Computed values

| crystal | space group | system | functional | remark | result |
|---|---|---|---|---|---|
| tantalum metal | No. 229 | vacancy-assisted Bi migration, substitutional on the Ta site, paired with V_Ta | r2SCAN | - | Bader charge of Bi (at the transition state) -0.79 e; magnetic moment of Bi (at the transition state) 0 μB; relaxation volume (at the transition state) -1.1 Å³; shortest Bi-Ta distance (at the transition state) 2.94 Å |
| α-cristobalite SiO₂(101) with 4.9 Si-H per nm² | - | etch step (*O)3SiH + HF(g) + H2O(g) → (*O)2SiHF + *OH + H2O(g) (HF breaking the Si-O back bond, with H2O as the proton's relay), A_cell = 1.63 nm² | HSE06-D3(BJ)//r2SCAN+rVV10 | r2SCAN+rVV10 missed its lab check on barriers; a better way to the gas may need less | overall barrier (largest rise from any state to a later one, desorption included) 0.95 eV |
| amorphous In-Ga-Zn oxide (In:Ga:Zn = 2:3:1) | - | Ga atom (bonded to 5 O; 2.55 Å from the defect) at interstitial H (charge -1; as a hydroxyl; nearest metals Ga at 2.6 Å, Ga at 2.6 Å, Ga at 2.8 Å, Ga at 3.4 Å and Zn at 3.4 Å) | r2SCAN | not checked against measurements; a learned potential made the glass; it may ionize in a larger cell; metals trap two of the electrons, and in HSE06 such forms are almost never as stable as charge +1; without the cell's charged background, about 0.2 eV higher per unit of positive charge; with the core hole its sign may differ | initial-state Ga 1s binding-energy shift (relative to its element's mean in the defect-free film) 0.31 eV; initial-state Ga 1s binding-energy shift (relative to the same atom without the defect) 0.07 eV |
| wurtzite-phase AlN in which 2.08% of the anions are replaced by carbon and 2.08% by oxygen | - | stress-free Al₄₈CN₄₆O supercell, lowest-barrier unconstrained polarization reversal pathway found in 48 f.u. | r2SCAN+rVV10 | not checked against measurements | switching barrier 79.7 meV per formula unit |
| beta-gallia | No. 12 | P-for-O substitution, 3-fold Ga-coordinated O site, mean distance 1.91 Å, total magnetic moment 1 μB for q = +2 and 0 μB for q = +1, metastable configuration for q = +1 | DD-r2SCAN | one charge is never the lowest (negative U); such values missed their lab check | emission width at 0 K (electron capture at charge +2) 0.52 eV |
| Mg at the Σ7(321)[-111] symmetric tilt GB in fcc Ir | - | substitutional (Ir replaced), solute loading 3.62 atoms per nm² | PBEsol + Landauer transport | the same calculation in r2SCAN missed its lab check on pure metals' clean boundaries; the solute changed the boundary's structure; may not be converged | specific resistance added to the clean boundary's 0.14 fΩ m²; specific resistance 0.863 fΩ m²; mean electron reflection probability 63.5 %; Landauer conductance per area 0.7358 ×10¹⁵ S/m² |
| wurtzite gallium(III) nitride | No. 186 | S-for-N substitution adjacent to a Mn-for-Ga substitution, charge +1, spin 2, about Cs symmetry, nucleus: N with 4 Ga at 1.96 to 1.98 Å, 2.75 Å from the atom with the most spin | DD-PBE0 on HSE06 geometries | - | isotropic ¹⁴N hyperfine coupling a 3.36 MHz; axial ¹⁴N hyperfine coupling b (A∥ = a + 2b) 0.51 MHz; quadrupole coupling eQVzz/h of ¹⁴N 0.22 MHz; net spin on the atom (in its Voronoi cell) 0.025 electrons |
| bare, unpassivated (100) MgO | - | Si atom (bonded to 2 H and 2 N, and to O of the surface) of intact adsorbed SiH2(NEt2)2, surface coverage 0.57 nm⁻² | HSE06 ΔSCF on r2SCAN+rVV10 geometries | its lab check passed, but had no case like this | core-level Si 2p3/2 binding energy (from the vacuum level of the adsorbate-free surface, calibrated to one measured line) 105.34 eV |
| hexagonal La2O3 | P-3m1 | Ti on La's site, charge -1, atom: O with 3 La at 2.26 to 2.36 Å, 3.3 Å from the defect | HSE06 ΔSCF on r2SCAN geometries | such values missed their lab check; the ground state's spin is unsure | core-level O 1s binding-energy shift (relative to the same site in the perfect crystal) -0.65 eV; core-level O 1s binding-energy shift (relative to the mean over O's sites in the perfect crystal) -0.52 eV |
| missing oxygen atom near the interface of o-Hf₀.₅Zr₀.₅O₂(100) on a-Al₂O₃ | - | site in the amorphous Al₂O₃ film, 0.1 Å off interface 2, bonds to 2 aluminum, 1 hafnium and 1 zirconium | HSE06 | one site in one model; a metastable level; a lower structure may be missing; this method missed its lab check | transition level above valence band of orthorhombic Hf0.5Zr0.5O2 (+2/+1) 4.41 eV; transition level below conduction band of orthorhombic Hf0.5Zr0.5O2 (+2/+1) 1.16 eV; transition level above valence band of amorphous Al2O3 (+2/+1) 3.94 eV; transition level below conduction band of amorphous Al2O3 (+2/+1) 1.50 eV |
| niobium trialuminide | No. 139 | D0₂₂ lattice under equibiaxial tension in (110), out-of-plane stress relaxed | RPBE | - | mean in-plane true stress (at 12% biaxial strain) 20.2 GPa |
| gaseous NiOCl2 | - | - | r2SCAN-D4//ωB97X-D3(BJ) | - | energy of the triplet relative to the quintet 8.6 kJ/mol |
| SiGe:V (F-43m, N_V = 7.3×10²⁰ cm⁻³, 3.12% of Ge sites) | - | atomically ordered alloy, neutral dopants on a regular lattice, r2SCAN cell of the dopant-free crystal, SOC off | LAK on r2SCAN geometries | not checked against measurements | mean energy of the majority-spin V d level in the valence band (above the valence band edge) -0.54 eV; bottom of the majority-spin V d level in the valence band (above the valence band edge) -1.26 eV; top of the majority-spin V d level in the valence band (above the valence band edge) -0.20 eV; filling of the majority-spin V d level in the valence band 99 %; share on V of the majority-spin V d level in the valence band 53 % |
| diamond cubic elemental silicon | - | substitutional Se adjacent to substitutional Bi, lowest-energy configuration for each charge state | r2SCAN | - | relaxation volume (charge +1, Fermi level at the valence band top) 19.1 Å³; relaxation volume (charge +1, Fermi level at the conduction band bottom) 16.3 Å³; slope of the formation energy with tensile biaxial strain in the (001) plane (charge +1, Fermi level at the valence band top) -146 meV/%; slope of the formation energy with tensile strain under uniaxial stress along [110] (charge +1, Fermi level at the valence band top, minimum over orientations) -103 meV/%; slope of the formation energy with tensile strain under uniaxial stress along [110] (charge +1, Fermi level at the valence band top, maximum over orientations) -34 meV/% |
| hafnium orthosilicate | No. 141 | Cu-for-Hf substitution, charge -1, spin 1, about C2v symmetry, nucleus: Cu with 6 O at 1.99 to 2.18 Å, part of the defect and with the most spin | PBEsol on HSE06 geometries | not checked against measurements | quadrupole coupling eQVzz/h of ⁶³Cu 8.76 MHz |
| o-Hf₀.₅Zr₀.₅O₂(100) on a-SiO₂ | - | O vacancy (charge 0; 1.9 Å into the amorphous SiO2 from the interface; nearest its centre are Si at 1.2 Å, Si at 1.3 Å and O at 2.1 Å) in a stack | PBEsol on HSE06 geometries | atoms' shifts narrowly missed their lab check; one small model of the interface; the alloy is an ordered stand-in | initial-state Si 2p binding-energy shift caused by the defect (one atom 3.6 Å from the defect's centre, the higher in value of 2 sorts there) 0.15 eV; initial-state O 1s binding-energy shift caused by the defect (mean over 2 atoms 3.9 Å from the defect's centre) 0.00 eV |